First-principles data

1. bare Si(100) in the p(2×2) buckled-dimer reconstruction, C atom (bonded to 3 H and N; one of 10 alike) of intact adsorbed Ta(NMe2)5, coverage = 0.85/nm2: HSE06 ΔSCF on r²SCAN+rVV10 geometries (remark: its lab check passed, but had no case like this; partly dissociated, with a bond stretched by over 18%; at best metastable, as a reacted form is lower) C 1s BE (vs. E_vac of the adsorbate-free surface, one-point calibration to experiment) 291.90 eV
2. clean Ru(0001) surface, C atom (bonded to 3 H and N; C-N 1.45 Å; one of 4 alike) of intact adsorbed Sn(NMe2)4, coverage = 0.99/nm2: PBEsol ΔSCF on r²SCAN+rVV10 geometries (remark: its lab check passed, but had no case like this; partly dissociated, with a bond stretched by over 18%; at best metastable, as a reacted form is lower) C 1s BE (vs. E_F, one-point calibration to experiment) 284.75 eV
3. α-cristobalite SiO₂ (101) with silanol number α_OH = 4.9 nm⁻² (single silanols), C atom (in C12H16HfN; bonded to 3 C and Hf; one of 2 alike) of the adsorbed product of the step O-Hf(MeCp)2(OMe)* + NH3 → O-Hf(MeCp)2(NH2)* + MeOH (earlier: Hf(MeCp)2Me(OMe) binds at O-H and loses Me as CH4), coverage = 0.61/nm2: r²SCAN ΔSCF on r²SCAN+rVV10 geometries (remark: its lab check passed, but had no case like this; the product may have lower forms) C 1s BE (vs. E_vac of the adsorbate-free surface, one-point calibration to experiment) 290.45 eV
4. hydroxylated m-HfO₂(-111) with terminal and bridging OH coverages of 2.3 and 2.3 nm⁻², C atom (bonded to 3 H and C) of intact adsorbed BuPO3H2, coverage = 0.76/nm2: HSE06 ΔSCF on r²SCAN+rVV10 geometries (remark: its lab check passed, but had no case like this; at best metastable, as a reacted form is lower) C 1s BE (vs. E_vac of the adsorbate-free surface, one-point calibration to experiment) 289.72 eV
5. hydroxylated α-Al₂O₃ (0001) facet with bridge-bonded OH at a surface concentration of 15.3/nm², C atom (in a molecule with no bond to the surface; bonded to 2 O and C) of intact adsorbed acetic acid, coverage = 0.73/nm2: HSE06 ΔSCF on r²SCAN+rVV10 geometries (remark: less sure, as electrons probably drifted into a level that the hole pulls down) C 1s BE (vs. E_vac of the adsorbate-free surface, one-point calibration to experiment) 293.88 eV
6. hydroxylated monoclinic ZrO2(-111), with 4.5 bridging OH per nm², C atom (bonded to H and 2 C; one of 3 alike) of intact adsorbed pyridine, coverage 0.75 per nm²: r²SCAN ΔSCF on r²SCAN+rVV10 geometries (remark: its lab check passed, but had no case like this) C 1s BE (vs. E_vac of the adsorbate-free surface, one-point calibration to experiment) 290.36 eV
7. clean Mo(110) surface, C atom (bonded to H and 2 C, and to Mo of the surface) of intact adsorbed acetylacetone (enol), coverage = 0.89/nm2: RPBE ΔSCF on r²SCAN+rVV10 geometries (remark: its lab check passed, but had no case like this) C 1s BE (vs. E_F, one-point calibration to experiment) 284.17 eV
8. clean (010)-oriented NiSi surface (Pnma convention, b shorter than a and c), C atom (bonded to 3 H and C) of intact adsorbed EtOH, coverage = 0.89/nm2: RPBE ΔSCF on r²SCAN+rVV10 geometries (remark: its lab check passed, but had no case like this; the thin slab distorts; the surface is metastable, as it has a lower form; the hole is probably overscreened in this small cell) C 1s BE (vs. E_F, one-point calibration to experiment) 285.66 eV